Simulation summary

- Re2NiBa4O12 (R-3m): r2SCAN+U shifted to the HSE06 gap refractive index at 589 nm (E ⊥ c) 2.41, refractive index along the c axis at 589 nm 2.38
- Sc2Se (P63/mmc): HSE largest sphere-integrated Sc moment magnitude 0.33 μB
- C11H13FN2O5 (P-1): r2SCAN+rVV10 shifted to the HSE06 gap n∞ 1.67, electronic dielectric constant 2.78, 589 nm refractive index 1.70, zero-frequency electronic birefringence Δn(0) 0.266, Δn at 589 nm 0.302, Abbe's number 33
- PtPdSr6 (Amm2): r2SCAN+rVV10 resistivity–mean free path product along the worst axis 81.2 ×10⁻¹⁶ Ω m²
- BiZrY (P4/nmm): r2SCAN+rVV10 average interband dielectric loss factor ε″ over the 800–2500 nm band 21
- VMnNaCl6 (P-31c): r2SCAN+U valence band effective density of states Nv at 300 K 2.1e+20 cm⁻³, energy offset ΔE to the next same-spin valence band 0.00 eV, splitting between the highest spin-up and highest spin-down valence states 1.10 eV
- Zn2La6C (P21/c): r²SCAN nearest-neighbour La–C distance 2.58 Å, nearest-neighbour La–Zn distance 3.09 Å
- Hf4MnNiP2 (Pm): r²SCAN E_form -0.88 eV/atom